Simulation summary

Crystal, Space group, Case, Method, Result
TiW7, Im-3m, -, PBEsol+SOC, resistivity ρ at 300 K 6.2 micro-ohm cm
Y2NiCoO6, P21/c, at 300 K, r2SCAN+U, phononic part of the thermal conductivity 7.5 W m⁻¹ K⁻¹; lattice thermal conductivity κ_pure of isotopically pure material 7.5 W m⁻¹ K⁻¹; lattice thermal conductivity of a polycrystal with 100 nm grains 5.1 W m⁻¹ K⁻¹; phonon thermal diffusivity D_ph 2.5 mm²/s; volumetric heat capacity at constant volume 3.03 MJ/(m³ K); heat-capacity-weighted mean anharmonic linewidth relative to frequency (%) 1.6